## hydroxylated α-phase Al$_{2}$O$_{3}$(0001) at 15.3 bridging OH per nm², reaction O-H* + Y(MeCp)3 → O-Y(MeCp)2* + MeCpH (first ligand exchange), 1.37 nm² supercell
r2SCAN+rVV10 results
remark: a ligand has slipped in that state
zero-point energy correction to the adsorption energy before reaction: -0.02 eV